Calculated properties

| Compound | System | Method | Remark | Shortest distance from the molecule's Sn to the surface's N [Å] | Shortest distance from the molecule's Cl to the surface's H [Å] | Elongation of the molecule's most stretched Sn-Cl bond on adsorption [%] | Net Bader charge of the adsorbed molecule [e] |
|---|---|---|---|---|---|---|---|
| amorphous Si2N2O with 1.7 NH2, 3.4 OH and 3.4 NH per nm² | SnCl4 adsorbed, 1.18 nm² cell | r²SCAN+rVV10 | one patch of a glass that a learned potential made; the slab has a lower form | 2.30 | 2.26 | 6 | -0.26 |
| non-crystalline Si3N4 with 4.3 surface NH2 and 4.3 surface NH per square nanometer | SnCl4 adsorbed, 1.16 nm² supercell | r²SCAN+rVV10 | one patch of a glass that a learned potential made; the slab has a lower form | 2.27 | 2.48 | 6 | -0.33 |